Simulation summary

transition-state theory with Eckart tunneling on CCSD(T)//ωB97X-D3(BJ) run on gas-phase proton-transfer reaction TaCl3I2 + HI → TaCl2I3 + HCl (remark: the same calculation in ωB97M-V missed its lab check on rates; its basis overbinds saddles with such heavy atoms, so the barrier is probably too low) finished: log10 of the high-pressure-limit rate constant (cm³ molecule⁻¹ s⁻¹) at 100 °C = -17.3, log10 of the high-pressure-limit rate constant (cm³ molecule⁻¹ s⁻¹) at 200 °C = -16.6, log10 of the high-pressure-limit rate constant (cm³ molecule⁻¹ s⁻¹) at 300 °C = -16.1, log10 of the high-pressure-limit rate constant (cm³ molecule⁻¹ s⁻¹) at 400 °C = -15.7
r²SCAN on r²SCAN+rVV10 geometries run on OH-terminated amorphous Ta2O5 (4.7 OH nm⁻²), C atom (in C2H6AlO; bonded to 2 H, C and Al) of the adsorbed product of the step O-AlEt2* + H2O → O-AlEt(OH)* + C2H6 (earlier: AlEt3 monomer binds at O-H and loses Et as C2H6), coverage 0.79 per nm² (remark: one small patch, and a learned potential made the glass; the surface is metastable, as it has a lower form; the product may have lower forms) finished: ground-state Bader charge of C = -0.61 e, Q_Bader of C (final state, incl. core-hole charge) = -1.30 e, ΔN_Bader of the adsorbate (core-hole state minus ground state, overestimates charge transfer) = 0.10